Computed values

formula & symmetry & theory & remark & mixing enthalpy with respect to P3m1 MgZnSSe and P3m1 SnZnSSe [meV atom⁻¹] \\
\hline
Mg2SnZn3S3Se3 & P31m & PET-OMat-S (machine-learned potential) & doubtful: the cell and its end members may not have kept one structure & 50.20 \\